Simulation summary

LDA on rescaled PBEsol geometries predicts that an A-step kink (close-packed edge, square microfacet) on (111) terraces of Ni in Fm-3m, #225 (modeled as a stepped and kinked (659) surface, not reconstructed, inter-kink distance = 8.6 Å, terrace width = 8.1 Å) (remark: the same calculation in r2SCAN+rVV10 missed its lab check) has a kink formation energy of 200 meV, a mean distance between thermal kinks (estimated at 25 °C for independent kinks) of 300 nm, a mean distance between thermal kinks (estimated at 200 °C for independent kinks) of 17 nm and a mean distance between thermal kinks (estimated at 400 °C for independent kinks) of 4.1 nm.
RPBE on rescaled PBEsol geometries gives a kink in a ledge lying along [1-11] on the (110) surface plane of Ta in Im-3m, #229 (unreconstructed, from vicinal (17 14 -5) and (15 10 -3) surfaces, kink spacings 12.3 and 10.4 Å, terrace widths 9.6 and 9.1 Å, averaged over the two kink types) (remark: the same calculation in r2SCAN+rVV10 missed its lab check; not converged with the slab's thickness or the k-mesh) a kink formation energy of 94 meV, a mean distance between thermal kinks (estimated at 25 °C for independent kinks) of 5.8 nm, a mean distance between thermal kinks (estimated at 200 °C for independent kinks) of 1.7 nm and a mean distance between thermal kinks (estimated at 400 °C for independent kinks) of 1.0 nm.
DFT (PBEsol) gives an A-step kink (close-packed edge, square microfacet) on (111) terraces of Rh in Fm-3m, #225 (modeled as a stepped and kinked (659) surface, not reconstructed, inter-kink distance = 9.3 Å, terrace width = 8.8 Å) (remark: the same calculation in r2SCAN+rVV10 missed its lab check; not converged with the slab's thickness or the k-mesh) a kink formation energy of 225 meV, a mean distance between thermal kinks (estimated at 25 °C for independent kinks) of 860 nm, a mean distance between thermal kinks (estimated at 200 °C for independent kinks) of 34 nm and a mean distance between thermal kinks (estimated at 400 °C for independent kinks) of 6.7 nm.